Calculated properties

formula	method	remark	defect segregation energy with respect to bulk TiN (negative = bound) [eV]
diffusion of the Ti self-interstitial along the Σ13 (510)[001] symmetric tilt grain boundary in rock-salt TiN	r²SCAN	not checked against measurements	-9.01